{"compound": "β-Si3N4", "space_group": "P63/m", "system": "Y on Si's site, charge -2, spin 1/2, about Cs symmetry, nucleus: Si with 4 N at 1.65 to 1.81 Å, 2.9 Å from the atom with the most spin, mean of 2 alike", "method": "HSE06", "remark": "this charge is never the stable one; the isotropic part lacks core polarization", "²⁹Si HFC A_xx (principal value of smallest magnitude) [MHz]": 3.42, "intermediate-magnitude principal value of the ²⁹Si hyperfine tensor [MHz]": 3.65, "²⁹Si HF tensor principal value A_ii (largest in magnitude) [MHz]": -32.7}